- Pb3ZrHfTiO9 [Pm]: optB86b-vdW (remark: doubtful) electron effective mass 2.31 electron masses
- Nb4Co4SnPb3 [P-43m]: PBEsol electron effective mass 1.33 electron masses
- Ga2AlAs3 [Pm]: revPBE+D3(BJ) electron effective mass 0.06 electron masses
- Sn6Ge2SSe5Te2 [Pm]: rev-vdW-DF2 electron effective mass 0.22 electron masses
- Sn2SiGeO8 [Immm]: r²SCAN electron effective mass 0.26 electron masses
- Sb2Se3 [Pnma], ultrathin sheet, 1 ML: LDA (remark: doubtful) electron effective mass 0.13 electron masses
- MgZnGeSiN4 [P1]: LDA (remark: doubtful: the cell isn't fully relaxed) electron effective mass 0.30 electron masses
- BaSrF2I2 [Imma]: PBEsol electron effective mass 0.34 electron masses
- Sn2GeSe6 [C2/m], ultrathin sheet, 1 ML: r2SCAN+D3(BJ) electron effective mass 0.33 electron masses
- Y4CaCdSe8 [F-43m]: LDA electron effective mass 0.28 electron masses
- SnPtS2Se2 [Pm]: r2SCAN+rVV10 electron effective mass 0.45 electron masses
- Mg6SeSTe4 [C2/m]: PBE (remark: doubtful) electron effective mass 0.24 electron masses
- Bi3SbTe6 [Pm], ultrathin sheet, 2L: LDA electron effective mass 0.08 electron masses
- Cd4HgTe5 [Imm2]: PBE (remark: doubtful: the gap is so narrow that the bands may be inverted) electron effective mass 0.02 electron masses
- Hf4ZrSe10 [C2/m]: r2SCAN+D3(BJ) (remark: doubtful) electron effective mass 0.52 electron masses
- Ag4SeSO8 [F222]: mBJ electron effective mass 0.56 electron masses